First-principles data

Al₂VTi₃C₂ in P3m1, #156, Ta substituting for Ti (Ta_Ti) (site 3 of 3), site fraction 1/12; r2SCAN+rVV10; density of states within about 0.4 eV of the Fermi energy 0.413 states/eV per atom